DFT results

MgHCl (P63/mmc)
functional: vdW-DF-cx
computed band gap: 3.21 eV

Mg6Te5Se (C2/m), +2.4% shear, axes [001] and [010]
functional: GGA-PBEsol
computed band gap: 0.41 eV

BaCdAsF (P4/nmm), -1.5% axial strain in the [001] direction
functional: evGW0@PBEsol
computed band gap: 1.56 eV

TiNbSi4 (C2/m)
functional: GGA-PBEsol
computed band gap: 0.00 eV

FeAu5 (C2/m)
functional: r2SCAN-L
computed band gap: 0.00 eV

chalcopyrite zinc germanium arsenide (I-42d), (100) in-plane biaxial strain of +2%
functional: PBEsol+D3(BJ)
computed band gap: 0.00 eV
experiment: unstrained ZnGeAs2 (chalcopyrite, I-42d): band gap 1.15 eV (300 K)

Li3Cu3P2S8 (P1)
functional: HSE06
computed band gap: 3.06 eV

Hf5Fe (C2/m), +1.5% uniaxial strain along [001]
functional: r²SCAN
computed band gap: 0.00 eV